DFT results

[PBEsol] Zr2Si (I4/mcm), off-center N on Si's site (remark: not checked against measurements): formation energy relative to the most stable N site in the extreme Zr-rich limit, where a native defect has zero formation energy = 0.00 eV, formation energy relative to the most stable N site in the extreme Si-rich limit, where a native defect has zero formation energy = 3.40 eV, ΔEf relative to the most stable N site (midpoint chemical potentials) = 1.56 eV
[detailed balance with unit sticking on optB88-vdW//rev-vdW-DF2] WOF(ads) on Si-terminated WSi2(112), tetragonal phase (remark: the same calculation in rev-vdW-DF2 missed its lab check on binding energies): log10 of the thermal desorption rate constant k_des in s⁻¹ at 200 °C = -42.1, log10 of the thermal desorption rate constant k_des in s⁻¹ at 300 °C = -31.5, log10 of the thermal desorption rate constant k_des in s⁻¹ at 400 °C = -24.2
[PBE0-D3(BJ)//ωB97X-D3(BJ)] the gas-phase dissociative electron attachment e⁻ + RuH(PF3)2 → Ru(PF3)2 + H⁻ (remark: not checked against measurements; a ground state's spin is unsure): reaction threshold energy from thermochemistry at 0 K = 2.13 eV
[HSE06-D3//r2SCAN+rVV10] HCl adsorbed on amorphous Al2O3 with 7.2 F per nm², coverage 0.90 per nm², intact (remark: not checked against measurements; one small patch, and a learned potential made the glass; the surface is metastable, as it has a lower form; a bond of the surface opens): ΔE_ads (negative means binding) = -0.66 eV
[PBEsol] zirconium diboride (P6/mmm, #191), AlB2-type phase, under pure shear stress on (10-10) along [0001] (remark: not checked against measurements; the crystal gives way abruptly): shear strain (engineering) at peak stress = 29.8 %
[r2SCAN+rVV10] Sn(NMe2)4 adsorbed on bare Ru(0001), non-dissociative adsorption, θ = 0.99 nm⁻² (remark: this method missed its lab check; partly dissociated, with a bond stretched by over 18%; at best metastable, as a reacted form is lower in r2SCAN+rVV10): ΔE_ads (negative means binding) = -4.41 eV
[HSE06 on r2SCAN+rVV10 geometries] monoclinic (P21/c) Hf0.5Zr0.5O2 with La on 6.25% of the cation sites and compensating vacancies on 1.56% of the O sites, clamped to the polar phase's (111) plane at +2% biaxial strain, in its own lowest orientation, one quasi-random Hf15Zr15La2O63 cell (remark: not checked against measurements): energy relative to the polar orthorhombic Pca2_1 film = 1.4 meV per formula unit
[LAK + Boltzmann transport with a constant mean free path] Pt3Y5 (P6_3/mcm, #193), geometry optimized at the r²SCAN level (remark: the same calculation in r2SCAN missed its lab check; the mean Hall coefficient's sign depends on the scattering that is assumed; so anisotropic that a polycrystal's value can lie far from the mean): initial slope dρ_H/dB of the ordinary Hall resistivity for B ∥ a at 295 K (negative if electron-like) = -0.639 ×10⁻¹⁰ m³/C, low-field ordinary Hall coefficient RH at 295 K for B ∥ c = 3.02 ×10⁻¹⁰ m³/C, orientationally averaged weak-field ordinary Hall coefficient at 295 K = 0.580 ×10⁻¹⁰ m³/C
[HSE06 on r2SCAN+rVV10 geometries] proton bound to O at the head-to-tail 90° domain wall on (011) in polar orthorhombic (Pca21) HfO2, a twin that exchanges b and c, by the operation (a,c,b), charge +1, defect at (0.25, 0.75, 0.75) of the non-polar parent's cell, 3-fold O site, one defect per 74 Å² of wall (remark: not checked against measurements; the periodic cell distorts the wall's potential step; the wall slides freely from some places; the wall is held partway through a step, so it depends on the defects' spacing; uncorrected for its images' field, which can attract the wall): domain-wall binding energy of the defect (positive = bound) = 0.266 eV
[PBEsol + defect scattering theory] rhodium (Fm-3m, #225), substitutional vanadium dopant: residual resistivity increase per at.% of defects, dilute limit = 2.18 μΩ cm per at.%
[optB88-vdW//rev-vdW-DF2] elementary step cyclo[C(CH2CH3)CH2CH2CH2CH2]* → cyclo[C(CH2CH3)CH2CH2CH2CH]* + H* on the Mo(110) surface (remark: the same calculation in rev-vdW-DF2 missed its lab check): intrinsic activation energy of the surface step, from the adsorbed reactant = 0.17 eV
[RPBE//r2SCAN+rVV10] amorphous HfO2 surface with an F coverage of 6.7 nm⁻², ligand transfer F* + NbCl5 → Cl* + NbFCl4, which hands Cl to a top Hf atom (originally bonded to 5 F and 1 O), 1.19 nm² surface cell (remark: not checked against measurements; one patch of a glass that a learned potential made; the surface is metastable, as it has a lower form): binding energy of the reactant on the surface before reaction (negative if bound) = 0.72 eV, reaction energy to the adsorbed products, referenced to the separated reactants, excluding desorption = 0.86 eV
[rev-vdW-DF2] SiH adsorbed on Ir(111): net charge of the adsorbed species by Bader analysis = 1.17 e, ΔΦ (after minus before adsorption) at one adsorbate per 1.03 nm² = -0.32 eV, maximum harmonic vibrational wavenumber of the adsorbate = 2122 cm-1
[r2SCAN-D4//ωB97X-D3(BJ)] gas-phase dissociative ionization e⁻ + W(tBu)Cl5 → WCl5⁺ + tBu + 2 e⁻ (remark: not checked against measurements): reaction threshold energy from thermochemistry at 0 K = 8.85 eV
[HSE06] beta-gallium oxide (C2/m, #12), V_O–V_O complex, most favourable atomic arrangement for each defect charge (remark: its two charges lie on unlike sites or axes; not checked against measurements): (+2/0) level relative to the valence band maximum = 2.96 eV, shift per unit pressure of the (+2/0) defect level measured from the valence band edge, ET − EV = -15 meV/GPa, pressure coefficient of the depth of the (+2/0) charge transition level below the conduction band edge = 62 meV/GPa
[r2SCAN-D4//ωB97X-D3(BJ)] gas-phase electron-impact dissociative ionization CH3Br + e⁻ → Br⁺ + CH3 + 2e⁻: reaction threshold energy from thermochemistry at 0 K = 14.63 eV
[r²SCAN] asymmetric 50.1° grain boundary (2 -3 0)/(-2 8 -7) (Σ39) in CsCl-type IrAl (remark: not checked against measurements): GB energy = 1.63 J/m²
[HSE06-D3(BJ)//r2SCAN+rVV10 with a CCSD(T) cluster correction] amorphous SiO2 surface with 4.1 fluorine atoms per square nanometer, etch step (*O)2SiF2 + HF(g) + NH3(g) → (*O)SiF3 + *OH + NH3(g) (HF breaking the Si-O back bond, with NH3 as the proton's relay), at the silicon atom that originally has 1.56 and 1.58 Å Si-F bonds and 1.60 and 1.61 Å Si-O bonds, losing the 1.61 Å bond, 1.45 nm² per cell (remark: r2SCAN+rVV10 missed its lab check on barriers; a barrierless path may exist; a higher saddle may lie on the way; one patch of a glass that a learned potential made; one site of one small amorphous model; the saddle covers only a later part of the step; the surface is metastable, as it has a lower form): E(TS) − E(separated reactants) = -0.81 eV
[RPBE on rescaled r2SCAN geometries] titanium nitride (Fm-3m, #225), boron trapped by the titanium vacancy, B adjacent to 3 N (remark: not checked against measurements): binding energy of interstitial boron to the vacancy excluding ZPE (positive for attraction) = 3.53 eV, Eb(B–vacancy) for interstitial B (positive = bound, incl. r²SCAN ZPE) = 3.52 eV
[scalar-relativistic Hartree-Fock] Be + V system (two neutral atoms in free space), collision: head-on, energy: CM frame, electronic state: lowest found (remark: not checked against measurements): classical turning point at 3 eV = 1.680 Å, classical turning point at 10 eV = 1.254 Å, classical turning point at 30 eV = 0.929 Å, classical turning point at 100 eV = 0.680 Å, classical turning point at 300 eV = 0.4631 Å, classical turning point at 1000 eV = 0.2856 Å
[ωB97M-V//ωB97X-D3(BJ)] gas-phase dissociation Sn(NEtMe)4⁺ → Sn(NEtMe)3⁺ + NEtMe (remark: not checked against measurements): dissociation energy (T = 0 K) = 1.64 eV
[HSE06] an O vacancy near the interface of amorphous Al2O3 on amorphous In3GaZn2O8, 0.4 Å into the amorphous Al2O3 from interface 2, at a site bonded to 2 Al + 2 Zn (remark: one site in one model; one charge is only metastable; a lower structure may be missing; this method missed its lab check; includes rebonding): vertical transition level relative to the a-In3GaZn2O8 valence band maximum, q = +1 → +2 = 1.26 eV, E_rel (q: +1 → +2, after the vertical transition) = 3.19 eV, offset ΔQ of the potential energy minima in the configuration coordinate diagram, +2/+1 = 10.4 amu^½ Å
[harmonic transition-state theory on rev-vdW-DF2] the reaction CH3C(C)CH* → CH3CC* + CH* on W(110) (remark: this method missed its lab check on barriers): log10 of the forward rate coefficient in s⁻¹ at 200 °C = 8.7, log10 of the forward rate coefficient in s⁻¹ at 300 °C = 9.4, log10 of the forward rate coefficient in s⁻¹ at 400 °C = 9.9, log10(k_rev/s⁻¹) at 300 °C, per site at unit coverages = -1.7
[HSE06 + transition-state theory with a kT/h prefactor] SiO2 on Si(110), Si dangling bond (backed by three Si, a centre of the Pb family) near the interface, 0.9 Å into the Si from interface 1, total charge 0, reaction: Si• + HCl → Si-Cl + H (remark: one path at one site in one model; the released atom ends up bonded, not free; not checked against measurements): log10(k_rev/s⁻¹) with zero-point energy correction at 125 °C = -0.8, log10(k_rev/s⁻¹) with zero-point energy correction at 400 °C = 5.0
[unimolecular rate theory on CCSD(T)//PBE0-D3(BJ)] gaseous CH3C(CH2)NCH2, 10 Pa in 100 Pa of N2 (remark: the same calculation in ωB97M-V missed its lab check on main-group rates; faster routes may be missing): decadic logarithm of the maximum total rate coefficient for single-step unimolecular decomposition in s⁻¹ at 100 °C = -30.1, decadic logarithm of the maximum total rate coefficient for single-step unimolecular decomposition in s⁻¹ at 200 °C = -19.7, decadic logarithm of the maximum total rate coefficient for single-step unimolecular decomposition in s⁻¹ at 300 °C = -12.9, decadic logarithm of the maximum total rate coefficient for single-step unimolecular decomposition in s⁻¹ at 400 °C = -8.1, lower bound on decomposition temperature T_dec, defined by a total one-step unimolecular rate of 0.01 s⁻¹ = 600 °C
[PBEsol + Boltzmann transport] LaCu2 (P6/mmm) (remark: the same calculation in r2SCAN missed its lab check): a-axis phonon-limited resistivity at 295 K = 15.0 uOhm cm, electrical resistivity due to phonon scattering at 295 K, current along c = 26.0 uOhm cm, orientationally averaged phonon-limited resistivity at 295 K = 17.5 uOhm cm
[ωB97M-V/SMD//B3LYP-D4] neutral aqueous hydrolysis of Si(SiH3)(OH)2-H (a molecular model of silicon) at the Si–H bond, 3 additional explicit water molecules, pure water, associative mechanism (remark: this method missed its lab check; in ωB97M-V/SMD it lies below a neighboring minimum, so is no barrier from that side): ΔG‡(TS1) relative to separated reactants (Si–O formation + 2 H transfers, 25 °C) = 90.0 kJ/mol
[optB88-vdW//rev-vdW-DF2] TiF4/C49-TiSi2(021) (Si-terminated, a < c < b) (remark: the same calculation in rev-vdW-DF2 missed its lab check on binding energies): harmonic Gibbs free energy of adsorption at 10 Pa and 200 °C = 0.73 eV, harmonic Gibbs free energy of adsorption at 10 Pa and 300 °C = 0.95 eV, harmonic Gibbs free energy of adsorption at 10 Pa and 400 °C = 1.16 eV
[r2SCAN with spin–orbit coupling + Boltzmann transport with a constant mean free path] cubic perovskite BaNbO3 (Pm-3m), r2SCAN structure (remark: not checked against measurements): orbital magnetoresistance with the field perpendicular to the current (three-axis average, field × mean free path = 100 T nm) = 0.32 %, orbital magnetoresistance with the field perpendicular to the current (three-axis average, field × mean free path = 1000 T nm) = 12 %, orbital contribution to the longitudinal magnetoresistance at Bλ = 100 T nm, averaged over x, y and z = 0.080 %, orbital contribution to the longitudinal magnetoresistance at Bλ = 1000 T nm, averaged over x, y and z = 1.7 %
[PBEsol] SrAl2Si2 (P-3m1), r2SCAN structure: vF (Fermi-surface average) = 5.15 ×10⁵ m/s
[scalar-relativistic LDA] Ca + Pb system (two neutral atoms in free space), collision: head-on, energy: CM frame, electronic state: lowest found (remark: not checked against measurements; lacks spin-orbit coupling, which matters here): classical turning point at 1 eV = 2.200 Å, classical turning point at 3 eV = 2.037 Å, classical turning point at 10 eV = 1.758 Å, classical turning point at 30 eV = 1.477 Å, classical turning point at 100 eV = 1.162 Å
[detailed balance with unit sticking on optB88-vdW//rev-vdW-DF2] Ni(dmap)2 adsorbed on Al/Ni-terminated NiAl(110), dmap: 1-dimethylamino-2-propoxide (remark: the same calculation in rev-vdW-DF2 missed its lab check on binding energies): log10 of the thermal desorption rate constant k_des in s⁻¹ at 200 °C = -6.5, log10 of the thermal desorption rate constant k_des in s⁻¹ at 300 °C = -2.4, log10 of the thermal desorption rate constant k_des in s⁻¹ at 400 °C = 0.5